DFT results

TaFeGe (space group No. 62) by PBEsol → density ρ 12.46 g/cm^3, ΔE vs. competing phases -46 meV atom⁻¹, Fermi-level density of states 0.82 per eV per atom
GaSi (space group No. 216) by r2SCAN → density ρ 3.70 g/cm^3, cohesive energy 3.43 eV per atom, Fermi-level density of states 0.556 per eV per atom
ThTe3 (space group Cmcm) by r2SCAN+rVV10 → density ρ 8.00 g/cm^3, ΔE vs. competing phases 45 meV atom⁻¹, cohesive energy 4.56 eV per atom, Fermi-level density of states 0.30 per eV per atom; vs observed: ThTe3 (ZrSe3 type, monoclinic, P21/m): density 7.44 g/cm³ (X-ray density, X-ray diffraction)
TiW7 (space group P4/mmm) by r2SCAN+rVV10 → density ρ 17.64 g/cm^3, ΔE vs. competing phases 0 meV atom⁻¹, cohesive energy 8.03 eV per atom, Fermi-level density of states 0.35 per eV per atom